Q: What does r²SCAN give for orthorhombic Na3BO3 (Imm2, orthorhombic)?
A: The total magnetic moment per atom is 0.00 Bohr magnetons per atom.

Task: estimate the HSE result for AgMg3AlS5 (Cm).
Answer: total magnetic moment per atom 0.00 Bohr magnetons per atom

Q: What does r²SCAN give for triclinic NaAgAs2S4 (P1, triclinic)?
A: The total magnetic moment per atom is 0.00 Bohr magnetons per atom.

Q: What does r²SCAN give for orthorhombic barium zinc antimonide Ba2ZnSb2 (Ibam, orthorhombic)?
A: The total magnetic moment per atom is 0.00 Bohr magnetons per atom.

Q: What does r²SCAN+D4 give for trigonal La2GeI2 (P-3m1, trigonal)?
A: The total magnetic moment per atom is 0.00 Bohr magnetons per atom.

Q: What does r²SCAN give for tetragonal Ca-Mn-Pt compound CaMn2Pt2 (I4/mmm, tetragonal)?
A: The total magnetic moment per atom is 0.00 Bohr magnetons per atom.

Q: What does r²SCAN give for orthorhombic barium copper scandium sulfide BaCuScS3 (Cmcm, orthorhombic)?
A: The total magnetic moment per atom is 0.00 Bohr magnetons per atom.

Q: What does GGA-PBE give for cubic magnesium manganese vanadium sulfide Mg6MnVS8 (Fm-3m, cubic)?
A: The total magnetic moment per atom is 0.00 Bohr magnetons per atom.

Q: What does r²SCAN give for monoclinic dysprosium cobalt ruthenium oxide Dy2CoRuO6 (P21/c, monoclinic) (remark: 4f moments left out)?
A: The total magnetic moment per atom is 0.00 Bohr magnetons per atom.

Q: What does GGA-PBE give for monoclinic lithium barium indium phosphide LiBaInP2 (P2/m, monoclinic)?
A: The total magnetic moment per atom is 0.00 Bohr magnetons per atom.

Task: estimate the r²SCAN result for tetragonal calcium tin phosphide CaSnP2 (I-42d, tetragonal).
Answer: total magnetic moment per atom 0.00 Bohr magnetons per atom

Task: estimate the r²SCAN result for hexagonal rubidium gadolinium platinum boride RbGdPt6B2 (P6/mmm, hexagonal).
Answer: total magnetic moment per atom 0.00 Bohr magnetons per atom

Task: estimate the r²SCAN result for PbTiO3 (Fd-3m).
Answer: total magnetic moment per atom 0.00 Bohr magnetons per atom

Q: What does GGA-PBE give for hexagonal Eu-Au compound EuAu2 (P6/mmm, hexagonal)?
A: The total magnetic moment per atom is 2.33 Bohr magnetons per atom.

Q: What does HSE06+D3 give for orthorhombic SiS2 (Pna21, orthorhombic)?
A: The total magnetic moment per atom is 0.00 Bohr magnetons per atom.

Q: What does r²SCAN give for orthorhombic yttrium cobalt carbide YCoC2 (Amm2, orthorhombic)?
A: The total magnetic moment per atom is 0.00 Bohr magnetons per atom.